ordered Sn1.5Ge0.5SiN4 [Pm, monoclinic] | GLLB-SC (remark: doubtful) | hole eff. mass (directional harmonic avg.) 1.944 m₀
ordered LuGa0.5Al0.5O3 [R3, rhombohedral] | SevenNet-l3i5 (machine-learned potential) | elastic stiffness constant C44 75.41 GPa | Voigt-Reuss-Hill Poisson ratio ν_VRH 0.326 | speed of sound (longitudinal, polycrystalline) 5.846 km s⁻¹ | S-wave velocity of the polycrystalline material 2.969 km s⁻¹ | ΘD (elastic) 440.3 K